## a-SiO2 with a surface Si-CH3 concentration of 4.1 × 10¹⁴ cm⁻², etch step (*O)2Si(CH3)2 + H2O(g) → (*O)Si(CH3)2(OH) + *OH (H2O breaking the Si-O back bond), at the Si that starts bonded to O at 1.64, O at 1.65, C at 1.84 and C at 1.85 Å, whose 1.64 Å bond breaks, 1.45 nm² cell
r²SCAN+rVV10 results
remark: one patch of a glass that a learned potential made; one site of one small amorphous model; charges from the smooth valence density
transition-state Bader charge q of the reacting silicon atom: 3.01 e
transition-state Bader charge q of the reacting hydrogen atom: 0.71 e